Fe4Pt4Pd2Mn5Ni (P2/m) by PET-OMat-S (machine-learned potential) (remark: not the ground state) => incompressibility 144 GPa
CaSn2Sb (P4/mmm), neutral Sn vacancy, 32-atom cell by r²SCAN => near-Fermi-level density of states (DOS, window half-width ≈ 0.4 eV) 0.469 states/eV per atom
Sc3GeS2 (No. 164) by DFT-LDA (remark: doubtful: it includes the strain energy of another functional's geometry) => formation enthalpy -1.7 eV atom⁻¹
MnBaPF (No. 129), neutral V_F defect, 32-atom cell by HSE => cell spin magnetic moment 31.5 μ_B, maximum local spin moment 3.582 μ_B
InPd2RhSc4 (No. 166), Au_Pd defect, 1 in 8 by r2SCAN+SOC => energy of substitution 0.0 eV
In3SbS6 (No. 11), (010)-oriented surface, 5.8 Å film by DFT-LDA => calculated lowest direct band-gap energy E_dir 0.596 eV
ordered Sn0.5Ge0.25Si0.25 (No. 122), neutral Si_Ge defect, 32-atom cell, from the pure elements by MS1 (remark: doubtful: it includes the strain energy of another functional's geometry) => ΔE_f 0.3 eV
AuRh3La2Sb4 (No. 21), Ca_La defect, 1 in 6 by GGA-PBEsol => near-Fermi-level density of states (DOS, window half-width ≈ 0.4 eV) 0.512 states/eV per atom
VMo3TeSSe6 (No. 6) by r2SCAN+D3(BJ) => near-Fermi-level density of states (DOS, window half-width ≈ 0.4 eV) 0.356 states/eV per atom, Mo3VS2Se6–Mo3VTe2Se6 mixing energy (Pm endmembers as reference) -6.382 meV per atom
Fe3VZr2 (No. 194), (10-10)-oriented surface, 8.7 Å film by GGA-PBEsol (remark: doubtful) => net magnetization 0.5 μB per atom
Ge6Se5S (No. 44) by OFR2 => near-Fermi-level density of states (DOS, window half-width ≈ 0.4 eV) 0.097 states/eV per atom
GaIr2W (No. 123), (110)-oriented surface, 10.0 Å film by DFT-LDA => calculated bandgap energy 0.0 eV